c-In$_2$O$_3$, nearest-neighbor Mg$_\text{In}$–Ti$_\text{In}$ pair, +1 charge state, spin-1/2, at In sites with 6 and 6 O neighbors at average distances of 2.18 and 2.19 Å respectively, near-C1 symmetry; HSE06 (remark: a lower, rearranged state exists); summed spin population Σρ(In): -0.01 electrons; summed spin population Σρ(Mg): 0.00 electrons; summed spin population Σρ(O): 1.07 electrons; summed spin population Σρ(Ti): -0.05 electrons